With WC, we obtain for CrVP₂ (Imm2) a density of states within about 0.2 eV of the Fermi level of 0.616 states/eV per atom and a mean Fermi velocity of 2.847 10⁵ m/s.
Calculations on a (100)-oriented SnBi surface (I4̄m2) (slab thickness = 15.5 Å) with DFT-PBEsol yield a surface energy of 0.4 J/m².